First-principles data

At the LDA level, Pca2₁ Hf0.5Zr0.5O2 with 6.25% Si on the cation sites (lattice-matched to the polar phase's (001) plane under -1% biaxial strain, own minimum-energy orientation, cation disorder from a single Hf15Zr15Si2O64 SQS) (remark: not checked against measurements; the monoclinic phase is strongly distorted) shows an energy relative to the monoclinic film of 21.2 meV per formula unit. According to HSE06 on r2SCAN+rVV10 geometries, antipolar orthorhombic (Pbca) ZrO2 with Si on 6.25% of the cation sites (clamped to the polar phase's (001) plane at +3% biaxial strain, in its own lowest orientation, one quasi-random Zr30Si2O64 cell) (remark: not checked against measurements) has an energy relative to the monoclinic film of 150.7 meV per formula unit.